an optimally tuned hybrid with HSE06's permittivity predicts that K3O3N (I4cm) (permittivity: HSE06) has a theoretical band gap of 2.76 eV. HSE06 gives Ti2Rb2O5 (C2/m) a theoretical band gap of 5.26 eV.